Compound; Symmetry; Case; experiment; Method; Remark; Result
Ag2CdGeTe4; I-4; -; -; HSE06+D3; -; formation energy -0.16 eV/atom
RhPTe; P213; -; -; hybrid DFT (HSE06); -; theoretical least direct gap 1.68 eV
epsilon-Cu3Sn; Pmmn; (201) surface; -; DFT (r2SCAN); -; work function 4.46 eV
rhombohedral AgScTe2; No. 160; temperature: 900, bands: hse06, carriers: electrons, doping: 19; -; strained cells' stresses (r2SCAN); -; longitudinal modulus, as AMSET was given it 72 GPa
orthorhombic copper(II) oxide; No. 62; -; CuO (monoclinic, C2/c): density 6.45 g/cm³ (293 K); r2SCAN+U; -; density 6.53 g/cm³
cubic Sc2Zr2O; No. 227; -; -; r2SCAN+rVV10; -; net magnetic moment 0.00 μB/atom
(111)-oriented tetragonal TiNb2Cu surface; No. 129; -; -; DFT (r2SCAN); -; surface energy 2.13 J/m2
triclinic Be6Al6C3Se5S4; No. 1; -; -; DFT (r2SCAN); -; formation energy -0.81 eV/atom
cubic Ba8Au4AsP3; No. 221; -; -; r2SCAN+rVV10; -; formation energy -1.08 eV/atom
monoclinic tricalcium tungstate; No. 14; -; -; r2SCANh; -; "electronic permittivity 3.86; lowest optical vibration at Γ 78 cm⁻¹; highest vibration at Γ, with the longitudinal shift 828 cm⁻¹"
(01-18)-oriented rhombohedral Y4NiRh2Pd surface; No. 166; no spin; -; DFT-PBEsol; -; work function 3.43 eV
(100)-oriented tetragonal Sc15Ru20In4Ga surface; No. 87; -; -; DFT (r2SCAN); -; surface energy 1.98 J/m2
tetragonal CdSbP; No. 76; -; -; hybrid DFT (HSE06); -; theoretical band gap 0.79 eV
cubic FeCo7; No. 225; -; -; DFT (r2SCAN); -; volume 10.9 Å³/atom
cubic HfCoAs; No. 216; -; -; Meep, on r2SCAN with the gap of HSE06; -; "wire-grid extinction ratio at 365 nm 51.0 dB; wire-grid transmittance at 365 nm 55 %"
tetragonal TiNb4MoAl2; No. 115; -; -; DFT (r2SCAN); -; formation energy -0.23 eV/atom
trigonal CaLa4Ti4O15; No. 165; -; -; DFT-PBEsol; -; net magnetic moment 0.00 μB/atom
GeSiB5; C2; -; -; G0W0 with the Wannier-Mott model (from r2SCAN); estimated for the indirect exciton, with the direct one at 2.71 eV, and with the binding by the Wannier-Mott model; theoretical optical gap by G0W0 and the Bethe-Salpeter equation 2.02 eV
hexagonal Nd4NiSi3O13; No. 173; -; -; DFT (r2SCAN); -; "density 5.84 g/cm³; energy above competing phases 27 meV/atom"
(211)-oriented tetragonal Ba2ZnN2 surface; No. 139; -; -; DFT (r2SCAN); -; surface energy 0.49 J/m2
CdTe; P6422; -; CdTe (zinc blende, F-43m): band gap 1.5 eV; hybrid DFT (HSE06); -; theoretical least direct gap 1.08 eV
orthorhombic magnesium thioaluminate; No. 63; -; -; a learned potential, quasi-harmonic to first order, on a structure that the potential relaxed and DFT didn't; -; thermal expansion along c at 300 K by a learned potential 3.4 10⁻⁶/K
Sc2S3; C2/m; -; -; DFT (r2SCAN); -; volume 21.6 Å³/atom
monoclinic copper(II) tantalate; No. 14; -; -; r2SCAN+U; -; volume 11.3 Å³/atom